Computed values

[r²SCAN+rVV10] β-Si3N4(0001) with 6.0 NH2 and 6.0 NH per nm², surface N atom (bonded to 2 H and Si, and to Al of the adsorbate; donating an H bond to N; level with the adsorbate-free surface's top heavy atom) beside intact adsorbed AlMe2(OiPr), coverage 0.67 per nm²: shortest bond length N-H = 1.02 Å, longest bond length N-H = 1.03 Å, bond length N-Si = 1.79 Å, bond length N-Al (to the adsorbate) = 1.99 Å, hydrogen-bond length from H to its acceptor (donated to N) = 1.97 Å